First-principles data

formula; space group; theory; result
C13H12N4O2; P-1; r²SCAN+rVV10; "closest H–O contact distance 1.00 Å; closest C–H contact distance 1.08 Å; closest C–N contact distance 1.31 Å; C–C nearest-neighbor distance 1.36 Å; closest C–O contact distance 1.36 Å"
BaIn6Bi2; P4/mmm; r²SCAN+rVV10; "Bi–Bi nearest-neighbor distance 3.18 Å; closest In–Bi contact distance 3.23 Å; In–In nearest-neighbor distance 3.33 Å; closest Ba–Bi contact distance 3.69 Å"
monoclinic C₁₂H₉F₆N₄P; P2₁, #4; r²SCAN+rVV10; "closest C–H contact distance 1.08 Å; closest C–N contact distance 1.15 Å; C–C nearest-neighbor distance 1.36 Å; closest P–F contact distance 1.61 Å"
orthorhombic scandium zirconium cobalt germanide (Sc₂ZrCo₄Ge₄); Immm, #71; r2SCAN; "closest Co–Ge contact distance 2.39 Å; closest Sc–Ge contact distance 2.77 Å; closest Zr–Ge contact distance 2.78 Å"
monoclinic bismuth iron titanium oxide (Bi₅FeTi₃O₁₅); Cm, #8; r²SCAN+U; "closest Ti–O contact distance 1.74 Å; closest Fe–O contact distance 1.91 Å; closest Bi–O contact distance 2.16 Å"
monoclinic silver mercury chloride (Ag₃HgCl₆); P2₁/c, #14; r²SCAN+rVV10; "closest Ag–Cl contact distance 2.54 Å; closest Hg–Cl contact distance 2.56 Å"
cubic MgRhBi intermetallic; F-43m, #216; r2SCAN; "closest Mg–Rh contact distance 2.75 Å; closest Rh–Bi contact distance 2.75 Å"
triclinic SnC₅ONH₄SCl; P-1, #2; r²SCAN+rVV10; "closest H–C contact distance 1.08 Å; closest N–O contact distance 1.34 Å; closest N–C contact distance 1.35 Å; closest C–S contact distance 1.72 Å; closest Sn–O contact distance 2.20 Å; closest Sn–Cl contact distance 2.58 Å"
monoclinic La₄Pt₂Cu₅ intermetallic; P2/m, #10; r2SCAN; "Cu–Cu nearest-neighbor distance 2.37 Å; closest Pt–Cu contact distance 2.54 Å; closest La–Cu contact distance 2.97 Å; closest La–Pt contact distance 2.99 Å"
In3GaSb4; I-42m; r²SCAN+rVV10; "closest Ga–Sb contact distance 2.66 Å; closest In–Sb contact distance 2.81 Å"
TlI-type silver chloride; -; r2SCAN; closest Ag–Cl contact distance 2.73 Å
monoclinic terbium holmium thulium nitride (TbHo₂TmN₄); P2/m, #10; r2SCAN; "closest Ho–N contact distance 2.42 Å; closest Tm–N contact distance 2.42 Å; closest Tb–N contact distance 2.44 Å"
LiNbFeSi; F-43m; r2SCAN; "closest Li–Nb contact distance 2.51 Å; closest Li–Si contact distance 2.51 Å; closest Nb–Fe contact distance 2.51 Å"
hexagonal MgAg₂Ga intermetallic; P6₃/mmc, #194; r2SCAN; "closest Ag–Ga contact distance 2.67 Å; closest Mg–Ag contact distance 2.88 Å"
triclinic C₁₀H₁₁FeN₄O₃S; P-1, #2; r²SCAN+rVV10; closest C–S contact distance 1.73 Å
TlCdAsTe3; P21/m; r²SCAN+rVV10; "closest As–Te contact distance 2.64 Å; closest Cd–Te contact distance 2.81 Å; closest Tl–Te contact distance 3.39 Å"
triclinic platinum vanadium sulfide (PtVS₄); P1, #1; r²SCAN+rVV10; "closest V–S contact distance 2.23 Å; closest Pt–S contact distance 2.36 Å"
orthorhombic Y₅Mg₂Fe₂ intermetallic; Cmce, #64; r2SCAN; "Fe–Fe nearest-neighbor distance 2.18 Å; closest Y–Fe contact distance 2.96 Å; closest Y–Mg contact distance 3.30 Å"
monoclinic K₂U₂O₇ (potassium diuranate); P2₁/c, #14; r2SCAN; "closest U–O contact distance 1.86 Å; closest K–O contact distance 2.68 Å"
Ca3Ga2As4; Pnnm; r2SCAN; "closest Ga–As contact distance 2.46 Å; closest Ca–As contact distance 2.90 Å"
IrPdZnGa; F-43m; r2SCAN; "closest Ir–Ga contact distance 2.62 Å; closest Ir–Zn contact distance 2.62 Å; closest Pd–Zn contact distance 2.62 Å"
TeSe2; P2; r²SCAN+rVV10; "Se–Se nearest-neighbor distance 2.43 Å; closest Te–Se contact distance 2.60 Å"
CsSrPuBr6; P-31c; r²SCAN+U; "closest Pu–Br contact distance 2.89 Å; closest Sr–Br contact distance 3.05 Å; closest Cs–Br contact distance 3.65 Å"
tetragonal ordered Au₃In₀.₅Ga₀.₅; P4/mmm, #123; r2SCAN; "Au–Au nearest-neighbor distance 2.87 Å; closest Au–Ga contact distance 2.87 Å; closest Au–In contact distance 2.96 Å"
hexagonal vanadium tungsten selenide (VWSe₄); P-6m2, #187; r²SCAN+rVV10; "closest V–Se contact distance 2.49 Å; closest W–Se contact distance 2.53 Å"
triclinic C₁₅H₁₇N₃OS; P-1, #2; r²SCAN+rVV10; "closest C–H contact distance 1.08 Å; closest C–N contact distance 1.30 Å; N–N nearest-neighbor distance 1.35 Å; closest C–O contact distance 1.36 Å; C–C nearest-neighbor distance 1.38 Å; closest C–S contact distance 1.73 Å"
orthorhombic CoPt₂Zn₈ intermetallic; Immm, #71; r2SCAN; "closest Co–Zn contact distance 2.53 Å; closest Pt–Zn contact distance 2.58 Å; Zn–Zn nearest-neighbor distance 2.58 Å"
hexagonal Mg₄Ir₂InSn intermetallic; P-6m2, #187; r2SCAN; "closest Ir–In contact distance 2.64 Å; closest Ir–Sn contact distance 2.64 Å; closest Mg–Ir contact distance 2.74 Å"
orthorhombic La₂Rh₂Ag intermetallic; Immm, #71; r2SCAN; "closest Rh–Ag contact distance 2.79 Å; closest La–Rh contact distance 2.88 Å"
trigonal sodium strontium thulium chloride (NaSrTmCl₆); P-31c, #163; r²SCAN+rVV10; "closest Tm–Cl contact distance 2.60 Å; closest Na–Cl contact distance 2.84 Å; closest Sr–Cl contact distance 2.88 Å"
Sr4CoFeO8; Cmmm; r²SCAN+U; "closest Fe–O contact distance 1.87 Å; closest Co–O contact distance 1.90 Å; closest Sr–O contact distance 2.48 Å"
Pt12Sn3Bi; P4/mmm; r2SCAN; "Pt–Pt nearest-neighbor distance 2.82 Å; closest Pt–Sn contact distance 2.83 Å; closest Pt–Bi contact distance 2.87 Å"